Task: estimate the MACE-MPA-0+D3(BJ) (machine-learned potential) result for an isolated sheet of Au2WS4 (P-42m) (3-layer slab).
Answer: cleavage energy Ecl 0.49 J/m^2

Task: estimate the PET-MAD-S 1.6 (machine-learned potential) result for In2NAs (P3m1).
Answer: formation energy per atom -0.01 eV/atom

Task: estimate the LDA result for the (001) face of Co2C (Pnnm) (7.1-Å-thick slab).
Answer: density of states N(E) averaged over approximately EF ± 0.2 eV 1.450 states/eV per atom

Q: What does PET-OMAD-S+D3(BJ) (machine-learned potential) give for Si2Se3S (Cm)?
A: The formation energy per atom is -0.45 eV/atom.